1. Mg on Zr's site in a stack of monoclinic ZrO2(010) between TiN(001) electrodes with 5.5 more O per nm², site in the monoclinic-phase ZrO2 film with 7 O bonds, 3.2 Å from the electrode's outermost plane at interface 1, 9.2×10¹³ cm⁻²: DFT (PBEsol) (remark: one site in one model) number of electrons transferred from the defect to the electrode (Bader) -0.82, Q_Bader(Mg) 1.74 e
2. O vacancy (V_O) in an MIM stack of monoclinic HfO2(010) with TiN(001) electrodes, 7.5 more O atoms/nm², site in the monoclinic-phase HfO2 film with 3 Hf bonds, 4.1 Å from the electrode's outermost plane at interface 1, 9.4×10¹³ cm⁻²: LAK (remark: one site in one model; the defect moves or rebonds away from this site; includes another atom's leaving its site; only metastable here) number of electrons transferred from the defect to the electrode (Bader) 1.04